Within DFT (PBE), a (110)-oriented PdCo$_2$Mn surface (P4mm, #99) (thickness t = 3.9 Å) is found to have a work function φ of 4.53 eV.